Computed values

compound & symmetry & functional & distance between the nearest oxygen and hydrogen atoms [Å] & distance between the nearest carbon and hydrogen atoms [Å] & distance between the nearest carbon and nitrogen atoms [Å] & first-neighbor distance r(C–C) [Å] & distance between the nearest nitrogen and sulfur atoms [Å] & distance between the nearest carbon and sulfur atoms [Å] \\
\hline
C16H20AuN4NaO4S6 & P-1 & r²SCAN+rVV10 & 0.97 & 1.08 & 1.35 & 1.38 & 1.62 & 1.75 \\